Calculated properties

In5GaTeSe5, 2D sheet
functional: SevenNet-0 (machine-learned potential)
mixing enthalpy ΔH_mix with respect to In5GaSe6 and In5GaTe6 in the same 2D structure: 2.226 meV atom⁻¹